β-Si₃N₄(0001) surface with OH and NH densities of 6.0 and 6.0 nm⁻², respectively, reaction O-H* + Ru(acac)2(CO)2 → O-Ru(acac)(CO)2* + Hacac (Ru(acac)2(CO)2 = bis(acetylacetonato)dicarbonylruthenium), 1.50 nm² surface unit cell, gas-phase pressure of 10 Pa
functional: transition-state theory on optB88-vdW//r2SCAN+rVV10
remark: r2SCAN+rVV10 missed its lab check on sticking probabilities; the saddle may be that of another motion; the slab has a lower form
log10 of the net rate per site in s⁻¹, ignoring competing reactions (150 °C): -4.7
log10 of the net rate per site in s⁻¹, ignoring competing reactions (250 °C): -3.8
log10 of the net rate per site in s⁻¹, ignoring competing reactions (350 °C): -3.5
log10 of the net rate per site in s⁻¹, ignoring competing reactions (450 °C): -3.3

α-cristobalite SiO2(101) with 2.4 OSiMe3 and 2.4 OH per nm², N atom (in C2H6N; bonded to 2 C, and to Si of the surface) of reacted Sn(NMe2)4 (split into C4H12N2Sn (with no bond to the surface), C2H6N (on Si) and C3H9N (with CH3 from the slab, with no bond to the surface)), coverage 0.61 per nm²
functional: PBEsol ΔSCF on r2SCAN+rVV10 geometries
remark: not checked against measurements; one of several forms of this termination; other products may be lower
core-level N 1s binding-energy shift (relative to N bonded to 2 C and Sn in gaseous Sn(NMe2)4): -0.64 eV

gas-phase reaction MoO2Br2 + Si(NH2)4 → MoO2(NHSi(NH2)3)Br + HBr, second reactant: a molecular model of an amino group; surface modeled: silicon nitride
functional: ωB97X-D3(BJ)
remark: the pair has a much lower bound form, so the molecule may stay on the site instead; the new group bends back onto the metal, which a surface may not allow
reaction entropy at 298 K and 1 bar: -25.4 J/(mol K)
zero-point contribution to the reaction enthalpy: -8.5 kJ/mol

amorphous In-Ga-Zn oxide (In:Ga:Zn = 1:2:1), O atom (neighbours Ga at 1.85 Å (which has 4 O), Ga at 1.89 Å (4 O), Ga at 1.91 Å (5 O)), defect-free, quenched sample 1, 1 eV broadening, energy scale calibrated to ZnO's measured peak
functional: r2SCAN with a full core hole
remark: such values missed their lab check; a learned potential made the glass
onset of the O K-edge absorption (where the cross-section reaches 0.25 Mb): 533.30 eV
centroid of the O K-edge absorption (over 528 to 548 eV): 538.96 eV
peak energy of the O K-edge absorption (1st of 2 peaks): 534.7 eV
peak energy of the O K-edge absorption (2nd of 2 peaks): 537.7 eV

hexagonal BN, Si(B)
functional: DD-RSH-CAM
remark: this method missed its lab check on levels
zero phonon line (hole capture at charge 0): 4.35 eV
relaxation energy (hole capture at charge 0): 1.92 eV
mean phonon energy (hole capture at charge 0): 65 meV
lower bound on the Huang Rhys factor (hole capture at charge 0): 29.4
classical barrier to nonradiative capture (hole capture at charge 0): 0.77 eV
emission peak if radiative (hole capture at charge 0): 2.43 eV

In-Ga-Zn oxide (amorphous, 5:1:6 metal atomic ratio), H atom (neighbours Ga at 1.59 Å (which has 4 O); nearest O at 2.44 and 2.46 Å) at interstitial H (charge -1; as H on metal; nearest metals Ga at 1.6 Å, Ga at 2.4 Å, Zn at 2.4 Å, Zn at 2.9 Å and In at 3.2 Å)
functional: r2SCAN
remark: such values missed their lab check, which had only other elements; a learned potential made the glass; usually not the lowest form at this charge
quadrupole coupling C_Q of ²H: 0.065 MHz
field-gradient asymmetry η: 0.05

Cl–Tc pair (neutral atoms, isolated), μ < 0 if Tc is δ−, lowest-energy electronic solution found
functional: scalar-relativistic r2SCAN
dipole moment (2 Å apart): 2.75 D

c-CH₂CH₂CH₂CHCHCH/Co(0001)
functional: r2SCAN+rVV10//rev-vdW-DF2
remark: the same calculation in rev-vdW-DF2 missed its lab check
formation energy (against CH4(g) and H2(g)): 5.11 eV

4H-SiC(0001), with one H on each top Si atom, after adsorbing 2.0 O per nm², 0.98 nm² cell
functional: r2SCAN+rVV10
remark: a rebuilt layer, which a real surface needn't reach; on the hexagonally stacked one of this polytype's two terraces; this method missed its lab check on level shifts
highest occupied level of the slab's upper half (relative to vacuum): -6.21 eV
lowest unoccupied level of the slab's upper half (relative to vacuum): -3.46 eV

Mn–Ag pair (neutral atoms, isolated), μ < 0 if Ag is δ−, lowest-energy electronic solution found
functional: scalar-relativistic r2SCAN
dipole moment (2 Å apart): -0.89 D
dipole moment (2.2 Å apart): -1.11 D
dipole moment (2.4 Å apart): -1.35 D

a-TiO₂(101) (a = anatase), initially bare, with 5.2 O per nm² each replaced by 2 F, 1.16 nm^2 surface supercell
functional: RPBE//r2SCAN+rVV10
shift of the vacuum level from the unmodified surface (against the potential deep in the slab): 1.82 eV

a-InGaZnO₄ at a low density of 5.24 g/cm³, In atom (bonded to 5 O; 3.14 Å from the defect) at interstitial H (charge +1; as a hydroxyl; nearest metals In at 2.6 Å, In at 2.6 Å, In at 2.9 Å, Ga at 3.1 Å and In at 3.1 Å)
functional: LAK on r2SCAN geometries
remark: such values missed their lab check, which had only other elements; a learned potential made the glass
quadrupole coupling C_Q of ¹¹⁵In: 218 MHz

hydroxylated bixbyite In₂O₃(111) surface with 3.4 bridging OH groups per nm², Hf atom (in Cl3Hf; bonded to 3 Cl, and to 2 O of the surface) of the adsorbed product of the step O-H* + HfCl4 → O-HfCl3* + HCl, adsorbate coverage of 0.56 per nm²
functional: PBEsol ΔSCF on r2SCAN+rVV10 geometries
remark: its lab check passed, but had no case like this; its calibration, in a metal, may not carry over; the product may have lower forms; less sure for a transition metal in a compound
core-level Hf 4f7/2 binding energy (from the vacuum level of the adsorbate-free surface, calibrated to one measured line): 20.84 eV

loss of AsH₃⁺ from gaseous WCl₅(AsH₃)⁺ to leave neutral WCl₅
functional: ωB97M-V//ωB97X-D3(BJ)
remark: not checked against measurements; far from the other functionals
dissociation energy at 0 K: 1.86 eV

Si(100)-(2×1) with one OH and one H per dimer, all OH on the same side of the dimer row, reaction O-H* + Hf(NEtMe)4 → O-Hf(NEtMe)3* + HNEtMe (first ligand exchange), periodic surface cell, 1.18 nm²
functional: HSE06-D3(BJ)//r2SCAN+rVV10
remark: r2SCAN+rVV10 missed its lab check on barriers; no saddle was found; the barrier from the intact adsorbed state is unknown
overall barrier (largest rise from any state to a later one, desorption included): 0.58 eV

half-Heusler PdMgSb in F4̄3m, No. 216, relaxed using the r2SCAN functional
functional: PBEsol
product ρλ of resistivity and mean free path (constant mean free path): 11.4 ×10⁻¹⁶ Ω m²